Calculated properties

## gas-phase dissociation CoCp(CO)(NMe3) → Co(CO)(NMe3) + Cp
PBE0-D3(BJ)//ωB97X-D3(BJ) results
remark: not checked against measurements; a ground state's spin is unsure
bond dissociation energy at 0 K: 2.90 eV

## gas-phase dissociation TaMeCl4 → TaCl4 + CH3
CCSD(T)//ωB97X-D3(BJ) results
remark: not checked against measurements
bond dissociation energy at 0 K: 2.33 eV

## gas-phase dissociation InMe3(NHMe2) → InMe3 + HNMe2
CCSD(T)//ωB97X-D3(BJ) results
remark: not checked against measurements
bond dissociation energy at 0 K: 0.86 eV

## the gas-phase dissociation Hf(NMe2)3(OAc) → Hf(NMe2)2(OAc) + NMe2
B2GP-PLYP-D3(BJ)//ωB97X-D3(BJ) results
remark: not checked against measurements
bond dissociation energy at 0 K: 4.27 eV

## gas-phase dissociation YH(NMe2)2 → YH(NMe2) + NMe2
B2GP-PLYP-D3(BJ)//ωB97X-D3(BJ) results
remark: not checked against measurements
bond dissociation energy at 0 K: 3.73 eV

## reaction TaCl4Br(g) → TaCl3Br(g) + Cl(g)
CCSD(T)//ωB97X-D3(BJ) results
remark: not checked against measurements
bond dissociation energy at 0 K: 3.58 eV

## gas-phase dissociation BMe2(tBu) → BMe(tBu) + CH3
r2SCAN-D4//ωB97X-D3(BJ) results
remark: not checked against measurements
bond dissociation energy at 0 K: 4.06 eV

## gas-phase dissociation HiPr-fmd → (CH3)2CHNCHNH + iPr, parent molecule: N,N'-diisopropylformamidine
CCSD(T)//ωB97X-D3(BJ) results
remark: not checked against measurements
bond dissociation energy at 0 K: 3.47 eV